DD-r2SCANH with spin-orbit coupling predicts that SbAsSeS2 (space group P21/c) has a computed E<sub>gap</sub> of 2.4 eV. r²SCAN predicts that Zn<sub>2</sub>Ba<sub>4</sub>O(001) (space group P4/nmm, No. 129) has an E<sub>ad</sub> (intact NH<sub>3</sub>, r2SCAN) of -0.54 eV.